DFT results

Task: estimate the r²SCAN+rVV10 with HSE06 band edges result for a Ni substitutional on Al (NiAl) in Al2SbAs (space group P-4m2) (ordered alloy) (remark: this method missed its lab check on levels).
Answer: zero phonon line (electron capture at charge 0) 0.78 eV, relaxation energy (electron capture at charge 0) 0.17 eV, mean phonon energy (electron capture at charge 0) 32 meV, lower bound on the Huang Rhys factor (electron capture at charge 0) 5.3, classical barrier to nonradiative capture (electron capture at charge 0) 0.54 eV and emission width at 300 K (electron capture at charge 0) 0.23 eV

Q: What does optB88-vdW//rev-vdW-DF2 give for CH2CCH(a) → CHCCH(a) + H(a) on the Ir(100) facet (remark: the same calculation in rev-vdW-DF2 missed its lab check)?
A: The activation barrier from the adsorbed reactant is 1.32 eV.

Q: What does LAK with a full core hole on r²SCAN geometries give for an O atom (neighbours Zn at 1.92 Å (which has 4 O), In at 2.03 Å (5 O), In at 2.08 Å (6 O)) in indium zinc oxide (amorphous, 1 In per 2 Zn) (defect-free quenched configuration #2, spectral broadening 1 eV, measured ZnO peak used as the energy calibration standard) (remark: such values missed their lab check; a learned potential made the glass)?
A: The onset of the O K-edge absorption (where the cross-section reaches 0.25 Mb) is 531.32 eV, the centroid of the O K-edge absorption (over 528 to 548 eV) is 538.46 eV, the peak energy of the O K-edge absorption (1st of 2 peaks) is 533.2 eV and the peak energy of the O K-edge absorption (2nd of 2 peaks) is 536.2 eV.

Q: What does r²SCAN+rVV10 give for the reaction Ga* + 3 F* + 2 SiBr4(g) → Ga vacancy + GaFBr2(g) + 2 SiFBr3(g) at a top Ga atom (originally bonded to 6 F) on GaF3 (01-12) facet at its site of sixfold coordination (2.01 nm² surface cell) (remark: this method missed its lab check on which materials etch)?
A: The overall reaction energy per atom removed is 2.48 eV.

Task: estimate the HISS result for the Si–B complex (SiN–BSi) in beta-Si3N4 (3-coordinate N site, mean N–Si bond length 1.73 Å, spin-only moments 1 μB (charge -1) and 0 μB (charge -2), charge -2 in a higher-lying local minimum) (remark: one charge is never the lowest (negative U); the same atoms are lower as another defect; such values missed their lab check).
Answer: emission width at 0 K (hole capture at charge -2) 0.60 eV

Task: estimate the PBEsol on HSE06 geometries result for Ir on Ti's site in tetragonal SrTiO3 (space group I4/mcm) (charge +1, spin 1, about C1 symmetry, nucleus: Ti with 6 O at 1.86 to 2.11 Å, 3.99 Å from the atom with the most spin, mean of 2 alike) (remark: not checked against measurements; some of the distortion may be the host's own).
Answer: quadrupole coupling eQVzz/h of ⁴⁷Ti 17.3 MHz

Task: estimate the PBE0-D3(BJ) on r²SCAN+rVV10 geometries result for the reaction Ga-O + HBr → Ga-Br + H-O of one molecule with one Ga-O bond in amorphous Ga2O3 (at one 2.01 Å bond picked as typical, with the attacked Ga bonded to 6 O, and the leaving O to 3 Ga at angles of 112° and 136° to the bond) (remark: a learned potential made the glass).
Answer: calculated gap of the cell at Γ (before the molecule comes) 4.58 eV

Q: What does HSE06 + one-dimensional multiphonon theory give for W in an interstitial position (W_i) in monoclinic HfO2 (space group P2_1/c) (total spin moment of 1 μB in the -3 charge state and 0 μB in the -4 charge state) (remark: one charge is never the lowest (negative U); the repulsion is overstated; such values missed their lab check badly, and real capture can be far faster)?
A: The direct multiphonon capture cross-section at 300 K (electron capture at charge -3) is 8.4e-23 cm², the direct multiphonon capture cross-section at 450 K (electron capture at charge -3) is 2.4e-21 cm², the direct multiphonon capture coefficient at 300 K (electron capture at charge -3) is 7.9e-16 cm³/s and the activation energy of the capture cross-section near 300 K (electron capture at charge -3) is 0.24 eV.

Task: estimate the HSE06 result for a La substitutional on Zr (LaZr) in HfZrO4 (space group P2_1) (ordered alloy, elemental reference states for all atomic chemical potentials) (remark: a hybrid suits this metal reservoir poorly; not checked against measurements).
Answer: formation energy with Fermi level at valence band top (charge +1) 2.88 eV

Q: What does PBE0-D3(BJ) on r²SCAN+rVV10 geometries give for one N2 molecule in amorphous Al3O3N (remark: not checked against measurements; a learned potential made the glass; for the intact gas, which may also react with the glass; in some cells the gas is partly an ion, which semilocal DFT favours, or one of the path's saddles is unconfirmed, so the barrier may be too low, or a lower path may be missing)?
A: The barrier to permeation (highest point of the easiest path through the glass, relative to the free gas, median over 5 cells) is 5.03 eV and the barrier to diffusion (highest point of the easiest path through the glass, relative to the lowest site, median over 5 cells) is 3.11 eV.

Q: What does RPBE//r²SCAN+rVV10 give for the reaction O-GaMe2* + H2O → O-GaMe(OH)* + CH4 (co-reactant's ligand exchange; following O-H* + GaMe3 → O-GaMe2* + CH4; the grafted Ga is bonded to one O and one OH of the surface) on hydroxylated bixbyite In2O3(111) with 3.4×10¹⁴ cm⁻² bridging OH groups (1.78 nm² surface cell) (remark: r2SCAN+rVV10 missed its lab check on barriers; the barrier may be largely the molecule's release from another site)?
A: The activation barrier (largest rise from a minimum to a saddle) is 1.34 eV, the transition-state energy (relative to the separated reactants) is 0.91 eV and the reverse barrier (largest rise from a minimum to a saddle) is 0.78 eV.

Q: What does r²SCAN+rVV10 give for a vacuum-separated Hf0.5Zr0.5O2 (-111) slab containing 6 cation layers and constructed from the monoclinic structure (space group P21/c) (Hf and Zr in alternate planes, with 2 H2O taken up on each face, doped with 1 Ti for Hf per 44 Å² cell, dopants in the second cation layer at the face with the higher vacuum level before doping) (remark: not checked against measurements; sensitive to the arrangement of H)?
A: The change on doping in the vacuum-level step (face with the higher vacuum level before doping minus face with the lower vacuum level before doping) is 0.18 eV.